| Compound | Space group | System | Method | Average volume per atom [Å³/atom] |
|---|---|---|---|---|
| Cu2Ag | C2/m | - | r²SCAN | 13.5 |
| intermetallic CrNi7 | P4/mmm | - | GGA-PBEsol | 10.4 |
| ZrTa3Si3Ge | Pm | - | r²SCAN | 16.0 |
| Pt7Ni4 | P-1 | -2% biaxial strain in the (010) plane | MEAM (force field) | 13.4 |